Compound, Space group, Method, Calculated smallest direct gap [eV]
In₂GaAl₃Sb₆, Cm, PBE0@PBE, 1.289